Simulation summary

HSE06+D3 predicts that the thallium dysprosium selenide TlDySe2 in R-3m, #166 (remark: 4f levels left out) has a theoretical energy band gap of 1.54 eV.